amorphous InGaZnO4 of low density (4.75 g/cm³), O atom (bonded to 1 In, 1 Ga and 1 Zn; 3.28 Å from the defect) at an O vacancy (charge +2; the missing O was bonded to 1 In and 3 Zn; nearest metals In at 2.0 Å, Zn at 2.0 Å, Zn at 2.3 Å, Zn at 3.1 Å and Zn at 3.2 Å) by r2SCAN meta-GGA (remark: not checked against measurements; a learned potential made the glass; without the cell's charged background, about 0.2 eV higher per unit of positive charge; with the core hole its sign may differ) → initial-state ΔBE(O 1s) vs. the O mean in the defect-free film 0.29 eV, initial-state ΔBE(O 1s) vs. the same atom without the defect 0.19 eV